Q: What does MACE-MPA-0 (machine-learned potential) give for ZnMgSi₂O₆ (space group C2/c, no. 15)?
A: The bulk modulus B is 93 GPa.

Task: estimate the GGA-PBEsol result for Y₂Sc₃N₅ (yttrium scandium nitride) (space group I4/mmm, no. 139).
Answer: bulk modulus B 189 GPa

Task: estimate the PET-OMat-S (machine-learned potential) result for Ru3Co4 (space group C2/m).
Answer: bulk modulus B 177 GPa

Q: What does PET-MAD-S 1.6 (machine-learned potential) give for Na₃HF₂ (space group C2/m, no. 12)?
A: The bulk modulus B is 38 GPa.

Task: estimate the SevenNet-0 (machine-learned potential) result for RuPdGe₂ (ruthenium palladium germanide) (space group P2₁, no. 4).
Answer: bulk modulus B 95 GPa

Task: estimate the SevenNet-0 (machine-learned potential) result for TiSnS₄ (titanium tin sulfide) (space group Imma, no. 74).
Answer: bulk modulus B 36 GPa

Task: estimate the MACE-MPA-0 (machine-learned potential) result for the Ti-Nb compound TiNb₃ (space group Fm3̄m, no. 225).
Answer: bulk modulus B 133 GPa

Task: estimate the PET-OMat-S (machine-learned potential) result for In4PSb2As (space group Pm).
Answer: bulk modulus B 44 GPa

Task: estimate the PET-OMat-S (machine-learned potential) result for RuNiAl6 (space group P-6m2).
Answer: bulk modulus B 125 GPa

Q: What does GGA-PBE give for tetragonal TiSrO₃ (space group I4/mcm, no. 140)?
A: The bulk modulus B is 168 GPa.
As measured, TiSrO3 (Pm-3m) has a bulk modulus of 179 GPa.

Task: estimate the GGA-PBE result for the Ni-Au-Sn compound Ni₂AuSn (space group Fm3̄m, no. 225).
Answer: bulk modulus B 148 GPa

Task: estimate the PET-OMAD-S (machine-learned potential) result for Ge₃Sn₂SiN₈ (space group R3̄m, no. 166).
Answer: bulk modulus B 214 GPa

Q: What does MACE-MPA-0+D3(BJ) (machine-learned potential) give for BiNbO₄ (bismuth niobium oxide) (space group P2/c, no. 13)?
A: The bulk modulus B is 144 GPa.

Q: What does PET-OMat-S (machine-learned potential) give for Ni₄Mn₄Co₄CuFe₃ (space group I4mm, no. 107)?
A: The bulk modulus B is 159 GPa.

Q: What does PET-MAD-S 1.6 (machine-learned potential) give for TiTaS₂ (titanium tantalum sulfide) (space group Imm2, no. 44)?
A: The bulk modulus B is 157 GPa.

Task: estimate the PET-OMat-S (machine-learned potential) result for Sn₃GeTe₂Se₂ (space group Cm, no. 8).
Answer: bulk modulus B 26 GPa